DFT results

K$_{2}$PdC$_{2}$ (P$\bar{3}$m1)
functional: r²SCAN+rVV10
enthalpy of formation: -0.03 eV per atom

dolomite CaMg(CO$_{3}$)$_{2}$, temperature: 300
functional: PET-OMAD, anharmonic (SCPH), on a structure that the potential relaxed and DFT didn't
lowest static phonon frequency in the supercell at 300 K (SCPH, machine-learned potential): 70 cm-1
lowest static phonon frequency among unit-cell-doubling modes at 300 K from SCPH using a machine-learning interatomic potential: 70 cm-1
static ω(Γ) of the lowest optical mode, if IR-active, at T = 300 K (SCPH, MLIP): 139 cm-1
σ^A (300 K, SCPH, MLIP, incl. zero-point motion): 0.23
vibrational contribution to the free energy at 300 K by SCPH with a machine-learned force field (MLFF): 80.9 meV atom⁻¹
minimum T with no imaginary phonon modes (SCPH + MLIP): 0.0 K